{"formula": "Fm-3m Cs2ZrCl6(110)/P2_1/m ZrS3(001) junction", "xc": "r2SCAN+rVV10 with HSE06 band edges", "valence offset (film less substrate) [eV]": -1.51, "conduction offset (film less substrate) [eV]": 1.44}
{"formula": "P6_3mc CdSe(10-10)/Pm-3m CsAu(110) junction", "xc": "r2SCAN+rVV10 with HSE06 band edges", "valence offset (film less substrate) [eV]": -0.40, "conduction offset (film less substrate) [eV]": -0.02}